Simulation summary

Ba on Hf's site next to Ti on Hf's site in monoclinic HfO2 in P21/c (charge -3, spin 1/2, about C1 symmetry, nucleus: Hf with 7 O at 2.03 to 2.26 Å, 3.34 Å from the atom with the most spin) was studied in PBEsol on HSE06 geometries, where its net spin on the atom (in its Voronoi cell) equals 0.015 electrons.